Simulation summary

Task: estimate the rev-vdW-DF2 result for substitutional In on the Sn site (next to 6 Se) in Sn$_2$Ge$_2$S$_3$Se$_5$ (P3m1) (1 out of 6).
Answer: calculated energy of the lowest unoccupied state relative to the highest occupied state 0.000 eV

Task: estimate the HISS result for a neutral Zn-on-Ti antisite (site 2 of 2) in MnZnTi2O6 (R3) (40-atom cell).
Answer: calculated energy of the lowest unoccupied state relative to the highest occupied state 2.429 eV, total magnetic moment per cell 18 μB and maximum local spin moment 4.354 μB